crystal & symmetry & system & theory & result \\
\hline
B8 barium oxide & - & -2.4% uniaxial strain along [1-100] & hybrid DFT (HSE06) & average volume per atom 20.2 Å³ per atom \\
ZnMg$_{2}$C$_{3}$N$_{6}$ & #12 & at 4 GPa & DFT (r2SCAN) & largest N–ligand distance in the first coordination shell 1.221 angstrom; volume change -3.584 % \\